First-principles data

1. double perovskite Ba2ScTaO6 (Fm-3m), P4/mmm order with 100% unlike pairs: DFT-PBEsol ΔH<sub>f</sub> -3.33 eV/atom
2. Co3Pd5Ni2 (P3m1), at 7.5 GPa: EAM (force field) average volume per atom 12.6 Å³ per atom
3. PbS, ultrathin sheet: DFT-PBEsol theoretical electronic band gap 1.58 eV
4. La3NbO7 (Cmcm), -1.2% biaxial strain in the (001) plane: DFT-PBEsol theoretical electronic band gap 2.82 eV [observed: unstrained La3NbO7 (phase not stated): band gap 3.9 eV (powder)]